Si, complex of substitutional In and interstitial O (In_Si–Oᵢ), charge +1, Cs symmetry, atom: the defect's O, with 2 Si as neighbours by r2SCAN (remark: the structure may be metastable in r2SCAN) → single-atom (Einstein) wavenumber (stiffest axis, with all other atoms held) 856 cm-1, single-atom (Einstein) wavenumber (middle axis, with all other atoms held) 306 cm-1, single-atom (Einstein) wavenumber (softest axis, with all other atoms held) 186 cm-1
monoclinic HfO₂, complex of substitutional Si on the Hf site and substitutional W on the Hf site (Si_Hf–W_Hf), charge +2, C1 symmetry, atom: the defect's Si, with 4 O as neighbours by r2SCAN → single-atom (Einstein) wavenumber (stiffest axis, with all other atoms held) 638 cm-1, single-atom (Einstein) wavenumber (middle axis, with all other atoms held) 605 cm-1, single-atom (Einstein) wavenumber (softest axis, with all other atoms held) 511 cm-1
4H-SiC (space group P63mc), Si on C's site next to interstitial C, 4H polytype, charge 0, C1 symmetry, atom: the defect's C, with 1 C and 3 Si as neighbours by r2SCAN → single-atom (Einstein) wavenumber (stiffest axis, with all other atoms held) 1103 cm-1, single-atom (Einstein) wavenumber (middle axis, with all other atoms held) 781 cm-1, single-atom (Einstein) wavenumber (softest axis, with all other atoms held) 210 cm-1
magnesium oxide MgO, complex of substitutional N on the O site and substitutional Na on the Mg site (N_O–Na_Mg), charge +3, C1 symmetry, atom: the defect's N, with 2 O, 3 Mg and 1 Na as neighbours by r2SCAN → single-atom (Einstein) wavenumber (stiffest axis, with all other atoms held) 784 cm-1, single-atom (Einstein) wavenumber (middle axis, with all other atoms held) 644 cm-1, single-atom (Einstein) wavenumber (softest axis, with all other atoms held) 573 cm-1
wurtzite GaN (space group P63mc), Mn on Ga's site next to interstitial H, charge 0, C3v symmetry, atom: the defect's H, with 1 N and 1 Mn as neighbours by r2SCAN → single-atom (Einstein) wavenumber (stiffest axis, with all other atoms held) 3302 cm-1, single-atom (Einstein) wavenumber (middle axis, with all other atoms held) 674 cm-1, single-atom (Einstein) wavenumber (softest axis, with all other atoms held) 672 cm-1
beta-Ga2O3 (space group C2/m), Be on Ga's site next to interstitial H, charge +1, at a 4-fold site of Ga, C1 symmetry, atom: the defect's H, with 1 O as neighbours by r2SCAN (remark: a nearby empty level may soften the modes too much) → single-atom (Einstein) wavenumber (stiffest axis, with all other atoms held) 3546 cm-1, single-atom (Einstein) wavenumber (middle axis, with all other atoms held) 967 cm-1, single-atom (Einstein) wavenumber (softest axis, with all other atoms held) 581 cm-1
beta-Si₃N₄ (space group P6₃/m), interstitial Si (Siᵢ), charge +2, C1 symmetry, atom: the defect's Si, with 4 N as neighbours by HSE06 at r²SCAN's lattice → single-atom (Einstein) wavenumber (stiffest axis, with all other atoms held) 319 cm-1
sinoite (Si₂N₂O), complex of interstitial H and interstitial H (Hᵢ–Hᵢ), charge 0, Cs symmetry, atom: one of the defect's two H, with 1 H as neighbours by r2SCAN → single-atom (Einstein) wavenumber (stiffest axis, with all other atoms held) 3196 cm-1, single-atom (Einstein) wavenumber (middle axis, with all other atoms held) 480 cm-1, single-atom (Einstein) wavenumber (softest axis, with all other atoms held) 469 cm-1
alpha-quartz SiO₂ (space group P3₂21), complex of substitutional B on the Si site and substitutional S on the O site (B_Si–S_O), charge 0, C1 symmetry, atom: the defect's B, with 3 O as neighbours by r2SCAN → single-atom (Einstein) wavenumber (stiffest axis, with all other atoms held) 1080 cm-1, single-atom (Einstein) wavenumber (middle axis, with all other atoms held) 1067 cm-1, single-atom (Einstein) wavenumber (softest axis, with all other atoms held) 457 cm-1
alpha-Al₂O₃ (space group R3̄c), complex of interstitial H and interstitial O (Hᵢ–Oᵢ), charge +1, C1 symmetry, atom: the defect's H, with 1 O as neighbours by r2SCAN → single-atom (Einstein) wavenumber (stiffest axis, with all other atoms held) 2116 cm-1, single-atom (Einstein) wavenumber (middle axis, with all other atoms held) 1559 cm-1, single-atom (Einstein) wavenumber (softest axis, with all other atoms held) 1175 cm-1
HfSiO₄ (space group I4₁/amd), complex of substitutional N on the O site and interstitial H (N_O–Hᵢ), charge 0, C1 symmetry, atom: the defect's H, with 1 N and 1 Hf as neighbours by r2SCAN → single-atom (Einstein) wavenumber (stiffest axis, with all other atoms held) 3264 cm-1, single-atom (Einstein) wavenumber (middle axis, with all other atoms held) 1112 cm-1, single-atom (Einstein) wavenumber (softest axis, with all other atoms held) 753 cm-1
monoclinic ZrO2 (space group P21/c), C on O's site next to interstitial H, charge +3, at a 3-fold site of O, C1 symmetry, atom: the defect's H, with 1 C and 1 Zr as neighbours by r2SCAN → single-atom (Einstein) wavenumber (stiffest axis, with all other atoms held) 2998 cm-1, single-atom (Einstein) wavenumber (middle axis, with all other atoms held) 1386 cm-1, single-atom (Einstein) wavenumber (softest axis, with all other atoms held) 1037 cm-1
diamond (C), complex of interstitial H and interstitial H (Hᵢ–Hᵢ), charge 0, C3v symmetry, atom: the defect's H with the longer distance to its nearest C, with 2 C as neighbours by r2SCAN → single-atom (Einstein) wavenumber (stiffest axis, with all other atoms held) 3694 cm-1, single-atom (Einstein) wavenumber (middle axis, with all other atoms held) 1035 cm-1, single-atom (Einstein) wavenumber (softest axis, with all other atoms held) 1028 cm-1
bixbyite In2O3 (space group Ia-3), P on O's site, charge +1, C1 symmetry, atom: the defect's P, with 1 O and 3 In as neighbours by r2SCAN → single-atom (Einstein) wavenumber (stiffest axis, with all other atoms held) 470 cm-1, single-atom (Einstein) wavenumber (middle axis, with all other atoms held) 422 cm-1, single-atom (Einstein) wavenumber (softest axis, with all other atoms held) 298 cm-1